Computed values

InGaZnO4 (amorphous, quench rate = 3 K/ps), O atom (neighbours Ga at 1.84 Å (which has 5 O), Zn at 2.01 Å (4 O), In at 2.13 Å (6 O), In at 2.30 Å (5 O); 3.32 Å from the defect) at an O vacancy holding one H (charge -1; as H on metal; the missing O was bonded to 2 In and 1 Ga; nearest metals Ga at 1.7 Å, In at 1.8 Å, In at 2.2 Å, Ga at 3.3 Å and Zn at 3.5 Å) by LAK ΔSCF on r2SCAN geometries (remark: not checked against measurements; a learned potential made the glass; it may ionize in a larger cell; metals trap two of the electrons, and in HSE06 such forms are almost never as stable as charge +1; without the cell's charged background, about 0.2 eV higher per unit of positive charge) => ΔE_B(O 1s) with respect to the pristine-film O average -0.19 eV